Calculated properties

With r²SCAN, we obtain for Ni$_4$SiTe$_7$ (space group P3m1) a net magnetization of 0.00 Bohr magnetons per atom.
With r²SCAN, we obtain for Zr2SiSeS (space group P4/nmm) a net magnetization of 0.00 Bohr magnetons per atom.
With r²SCAN, we obtain for Th$_2$SiC (space group P6$_3$/mmc) a net magnetization of 0.00 Bohr magnetons per atom.
With r²SCAN, we obtain for CaY7Ag2GeSi6As3 (space group R3m) a net magnetization of 0.00 Bohr magnetons per atom.
Calculations on BeSiAs$_2$ (space group Pna2$_1$) with r2SCANh yield a net magnetization of 0.00 Bohr magnetons per atom.
Calculations on Ti$_3$C$_2$As (space group R$\bar{3}$m) with r²SCAN yield a net magnetization of 0.00 Bohr magnetons per atom.
With r²SCAN, we obtain for Ni2AlSi (space group Fm-3m) a net magnetization of 0.00 Bohr magnetons per atom.
Calculations on Y$_4$Zr$_3$N$_8$ (space group P4$_1$32) with r²SCAN yield a net magnetization of 0.00 Bohr magnetons per atom.